{"formula": "tetragonal (P4mm) PbZr0.5Ti0.5O3(001) sandwiched between short-circuited Cu(001) electrodes", "case": "17 cation planes thick, ending in (Zr,Ti)O2, ordered alloy, fcc Cu strained to fit the film, abrupt single-domain model", "xc": "RPBE on r²SCAN+rVV10 geometries", "remark": "the same calculation in r2SCAN+rVV10 missed its lab check; a band edge may be pinned at the Fermi level; includes any change in the interface's bonding", "n-type SBH difference between polarization states (away from minus toward the electrode) [eV]": 1.02}
{"formula": "shorted metal-ferroelectric-metal structure of Pca2_1 Hf0.5Zr0.5O2(111) with Ru(0001) as top and bottom electrodes", "case": "6 cation planes thick, ordered alloy, hcp Ru strained to fit the film, abrupt single-domain model, polarization counted from cubic fluorite, with 1/2 N added for each outermost cation at its top interface, at the bottom electrode", "xc": "RPBE on r²SCAN+rVV10 geometries", "remark": "the same calculation in r2SCAN+rVV10 missed its lab check; includes any change in the interface's bonding", "n-type SBH difference between polarization states (away from minus toward the electrode) [eV]": -0.14}
{"formula": "ferroelectric o-phase (Pca21) Hf0.5Zr0.5O2 (111) layer between two grounded N-terminated WN (0001) contacts", "case": "6 cation planes thick, ordered alloy, NiAs-type WN strained to fit the film, abrupt single-domain model, polarization counted from cubic fluorite", "xc": "r²SCAN+rVV10", "remark": "this method missed its lab check; an electrode reconstructed; includes any change in the interface's bonding", "n-type SBH difference between polarization states (away from minus toward the electrode) [eV]": -0.59, "Φ_n(P away from electrode) − Φ_n(P toward electrode), scaled to a thick film [eV]": -0.48, "effective screening length of the metal–ferroelectric interface [Å]": -0.066}
{"formula": "short-circuited Al(111)/wurtzite Al0.67Sc0.33N(0001)/Al(111) capacitor", "case": "8 cation planes thick, ordered alloy with zigzag chains of the rarer cation, fcc Al strained to fit the film, abrupt single-domain model, with 1 N added for each outermost cation at its top interface, at the bottom electrode", "xc": "PBEsol on r²SCAN+rVV10 geometries", "remark": "the same calculation in r2SCAN+rVV10 missed its lab check; an electrode reconstructed; a band edge is near the Fermi level in r2SCAN+rVV10, so carriers may spill into the film; includes any change in the interface's bonding", "n-type SBH difference between polarization states (away from minus toward the electrode) [eV]": -0.24}
{"formula": "MFM capacitor of tetragonal (P4mm) KNbO3 (001) with its TiC(001) top and bottom electrodes shorted", "case": "17 cation planes thick, ending in NbO2, rock-salt TiC strained to fit the film, abrupt single-domain model", "xc": "PBEsol with a finer k-mesh on r²SCAN+rVV10 geometries", "remark": "the same calculation in r2SCAN+rVV10 missed its lab check; the electrode is strained by up to 8.1%; sensitive to the k-mesh; carriers spilled into the film in r2SCAN+rVV10, so barriers and fields reflect a pinned band edge, not the interface; includes any change in the interface's bonding", "n-type SBH difference between polarization states (away from minus toward the electrode) [eV]": 0.34}
{"formula": "a shorted capacitor of tetragonal (P4mm) KNbO3 (001) between Rh(001) electrodes", "case": "17 cation planes thick, ending in NbO2, fcc Rh strained to fit the film, abrupt single-domain model", "xc": "spin-polarized r²SCAN+rVV10 on geometries relaxed without spin", "remark": "the same calculation in r2SCAN+rVV10 missed its lab check; sensitive to the k-mesh; carriers spilled into the film in r2SCAN+rVV10, so barriers and fields reflect a pinned band edge, not the interface; includes any change in the interface's bonding", "n-type SBH difference between polarization states (away from minus toward the electrode) [eV]": 0.65}
{"formula": "short-circuited thin-film capacitor of (001)-oriented P4mm BaTiO3 contacted by the RuO2 planes of two SrRuO3(001) electrodes", "case": "17 cation planes thick, ending in BaO, cubic perovskite SrRuO3 strained to fit the film, abrupt single-domain model, with Pb in place of all the outermost cations at its top interface, at the bottom electrode", "xc": "RPBE on r²SCAN+rVV10 geometries", "remark": "the same calculation in r2SCAN+rVV10 missed its lab check; sensitive to spin; a band edge may be pinned at the Fermi level; a band edge is near the Fermi level in r2SCAN+rVV10, so carriers may spill into the film; includes any change in the interface's bonding", "n-type SBH difference between polarization states (away from minus toward the electrode) [eV]": 0.77}
{"formula": "shorted metal-ferroelectric-metal structure of Pca2_1 ZrO2(001) with Cu(111) as top and bottom electrodes", "case": "8 cation planes thick, fcc Cu strained to fit the film, abrupt single-domain model, polarization counted from cubic fluorite", "xc": "PBEsol on r²SCAN+rVV10 geometries", "remark": "the same calculation in r2SCAN+rVV10 missed its lab check; includes any change in the interface's bonding", "n-type SBH difference between polarization states (away from minus toward the electrode) [eV]": -0.29}
{"formula": "shorted metal-ferroelectric-metal structure of Pca2_1 Hf0.5Zr0.5O2(001) with Mo(110) as top and bottom electrodes", "case": "8 cation planes thick, ordered alloy, bcc Mo strained to fit the film, abrupt single-domain model, polarization counted from cubic fluorite, with 1/2 N added for each outermost cation at its top interface, at the bottom electrode", "xc": "r²SCAN+rVV10", "remark": "this method missed its lab check; includes any change in the interface's bonding", "n-type SBH difference between polarization states (away from minus toward the electrode) [eV]": 0.14, "Φ_n(P away from electrode) − Φ_n(P toward electrode), scaled to a thick film [eV]": 0.14, "effective screening length of the metal–ferroelectric interface [Å]": 0.011}
{"formula": "t-KNbO3(001) (space group P4mm) between Ru-terminated RuAl(001) electrodes in short circuit", "case": "17 cation planes thick, ending in NbO2, CsCl-type RuAl strained to fit the film, abrupt single-domain model", "xc": "PBEsol with a finer k-mesh on r²SCAN+rVV10 geometries", "remark": "the same calculation in r2SCAN+rVV10 missed its lab check; the electrode is strained by up to 5.8%; sensitive to the k-mesh; carriers spilled into the film in r2SCAN+rVV10, so barriers and fields reflect a pinned band edge, not the interface; includes any change in the interface's bonding", "n-type SBH difference between polarization states (away from minus toward the electrode) [eV]": 0.56}
{"formula": "short-circuited W(110)/wurtzite Al0.67Sc0.33N(0001)/W(110) capacitor", "case": "6 cation planes thick, ordered alloy with zigzag chains of the rarer cation, bcc W strained to fit the film, abrupt single-domain model", "xc": "PBEsol on r²SCAN+rVV10 geometries", "remark": "the same calculation in r2SCAN+rVV10 missed its lab check; the film is so thin that its interfaces distort its middle; includes any change in the interface's bonding", "n-type SBH difference between polarization states (away from minus toward the electrode) [eV]": -0.57}
{"formula": "tetragonal (P4mm) PbTiO3(001) sandwiched between short-circuited Pt(001) electrodes", "case": "17 cation planes thick, ending in TiO2, fcc Pt strained to fit the film, abrupt single-domain model, with Nb in place of all the outermost cations at its top interface, at the top electrode", "xc": "LDA on r²SCAN+rVV10 geometries", "remark": "the same calculation in r2SCAN+rVV10 missed its lab check; a band edge may be pinned at the Fermi level; includes any change in the interface's bonding", "n-type SBH difference between polarization states (away from minus toward the electrode) [eV]": -0.25}
{"formula": "short-circuited W(110)/wurtzite AlN(0001)/W(110) capacitor", "case": "12 cation planes thick, bcc W strained to fit the film, abrupt single-domain model", "xc": "TASK on r²SCAN+rVV10 geometries", "remark": "the same calculation in r2SCAN+rVV10 missed its lab check; includes any change in the interface's bonding", "n-type SBH difference between polarization states (away from minus toward the electrode) [eV]": -0.91}
{"formula": "ferroelectric o-phase (Pca21) HfO2 (111) layer between two grounded N-terminated WN (0001) contacts", "case": "6 cation planes thick, NiAs-type WN strained to fit the film, abrupt single-domain model, polarization counted from cubic fluorite", "xc": "PBEsol with a finer k-mesh on r²SCAN+rVV10 geometries", "remark": "the same calculation in r2SCAN+rVV10 missed its lab check; the electrode is strained by up to 5.0%; an electrode reconstructed; includes any change in the interface's bonding", "n-type SBH difference between polarization states (away from minus toward the electrode) [eV]": -0.83}
{"formula": "short-circuited VN/o-ZrO2/VN heterostructure (polar Pca2_1 phase, N-terminated electrodes, all layers (111)-oriented)", "case": "6 cation planes thick, rock-salt VN strained to fit the film, abrupt single-domain model, polarization counted from cubic fluorite", "xc": "spin-polarized r²SCAN+rVV10 on geometries relaxed without spin", "remark": "the same calculation in r2SCAN+rVV10 missed its lab check; the electrode is strained by up to 6.5%; an electrode reconstructed; includes any change in the interface's bonding", "n-type SBH difference between polarization states (away from minus toward the electrode) [eV]": -0.39}
{"formula": "shorted capacitor of wurtzite Al0.67Sc0.33N (0001) on Pt(111) and under Ti-ended TiN(111)", "case": "8 cation planes thick, ordered alloy with zigzag chains of the rarer cation, fcc Pt and rock-salt TiN strained to fit the film, abrupt single-domain model, at the bottom electrode", "xc": "PBEsol on r²SCAN+rVV10 geometries", "remark": "the same calculation in r2SCAN+rVV10 missed its lab check; the top electrode is strained by up to 5.6%; includes any change in the interface's bonding", "n-type SBH difference between polarization states (away from minus toward the electrode) [eV]": -0.36}
{"formula": "shorted MFM capacitor with a Pca21 ZrO2(001) ferroelectric layer and SrVO3(001) electrodes (VO2 termination)", "case": "8 cation planes thick, cubic perovskite SrVO3 strained to fit the film, abrupt single-domain model, polarization counted from cubic fluorite", "xc": "LDA on r²SCAN+rVV10 geometries", "remark": "the same calculation in r2SCAN+rVV10 missed its lab check; the electrode is strained by up to 6.3%; an electrode reconstructed; sensitive to spin; includes any change in the interface's bonding", "n-type SBH difference between polarization states (away from minus toward the electrode) [eV]": -1.07}
{"formula": "short-circuited thin-film capacitor of (001)-oriented P4mm PbZr0.5Ti0.5O3 contacted by the SrO planes of two SrRuO3(001) electrodes", "case": "17 cation planes thick, ending in (Zr,Ti)O2, ordered alloy, cubic perovskite SrRuO3 strained to fit the film, abrupt single-domain model", "xc": "r²SCAN+rVV10", "remark": "this method missed its lab check; sensitive to spin; a band edge is near the Fermi level in r2SCAN+rVV10, so carriers may spill into the film; includes any change in the interface's bonding", "n-type SBH difference between polarization states (away from minus toward the electrode) [eV]": 2.06, "Φ_n(P away from electrode) − Φ_n(P toward electrode), scaled to a thick film [eV]": 2.72, "effective screening length of the metal–ferroelectric interface [Å]": 0.143}
{"formula": "MFM capacitor of tetragonal (P4mm) KNbO3 (001) with its VN(001) top and bottom electrodes shorted", "case": "17 cation planes thick, ending in NbO2, rock-salt VN strained to fit the film, abrupt single-domain model", "xc": "LDA on r²SCAN+rVV10 geometries", "remark": "the same calculation in r2SCAN+rVV10 missed its lab check; sensitive to the k-mesh; carriers spilled into the film in r2SCAN+rVV10, so barriers and fields reflect a pinned band edge, not the interface; includes any change in the interface's bonding", "n-type SBH difference between polarization states (away from minus toward the electrode) [eV]": 0.03}
{"formula": "(0001)-oriented wurtzite GaN between short-circuited titanium-terminated TiC(111) electrodes", "case": "8 cation planes thick, rock-salt TiC strained to fit the film, abrupt single-domain model", "xc": "LDA on r²SCAN+rVV10 geometries", "remark": "the same calculation in r2SCAN+rVV10 missed its lab check; a band edge is near the Fermi level in r2SCAN+rVV10, so carriers may spill into the film; includes any change in the interface's bonding", "n-type SBH difference between polarization states (away from minus toward the electrode) [eV]": -0.79}
{"formula": "shorted metal-ferroelectric-metal structure of Pca2_1 ZrO2(001) with Pt(111) as top and bottom electrodes", "case": "8 cation planes thick, fcc Pt strained to fit the film, abrupt single-domain model, polarization counted from cubic fluorite", "xc": "RPBE on r²SCAN+rVV10 geometries", "remark": "the same calculation in r2SCAN+rVV10 missed its lab check; the electrode is strained by up to 5.3%; an electrode reconstructed; includes any change in the interface's bonding", "n-type SBH difference between polarization states (away from minus toward the electrode) [eV]": -0.10}
{"formula": "t-KNbO3(001) (space group P4mm) between Co-terminated CoAl(001) electrodes in short circuit", "case": "17 cation planes thick, ending in NbO2, CsCl-type CoAl strained to fit the film, abrupt single-domain model", "xc": "LDA on r²SCAN+rVV10 geometries", "remark": "the same calculation in r2SCAN+rVV10 missed its lab check; sensitive to the k-mesh; carriers spilled into the film in r2SCAN+rVV10, so barriers and fields reflect a pinned band edge, not the interface; includes any change in the interface's bonding", "n-type SBH difference between polarization states (away from minus toward the electrode) [eV]": 0.69}
{"formula": "short-circuited Pt(111)/wurtzite Al0.67Sc0.33N(0001)/Pt(111) capacitor", "case": "16 cation planes thick, ordered alloy with zigzag chains of the rarer cation, fcc Pt strained to fit the film, abrupt single-domain model", "xc": "PBEsol on r²SCAN+rVV10 geometries", "remark": "the same calculation in r2SCAN+rVV10 missed its lab check; includes any change in the interface's bonding", "n-type SBH difference between polarization states (away from minus toward the electrode) [eV]": -0.31}
{"formula": "tetragonal (P4mm) PbZr0.5Ti0.5O3(001) sandwiched between short-circuited Pt(001) electrodes", "case": "17 cation planes thick, ending in PbO, ordered alloy, fcc Pt strained to fit the film, abrupt single-domain model", "xc": "RPBE on r²SCAN+rVV10 geometries", "remark": "the same calculation in r2SCAN+rVV10 missed its lab check; includes any change in the interface's bonding", "n-type SBH difference between polarization states (away from minus toward the electrode) [eV]": 0.46}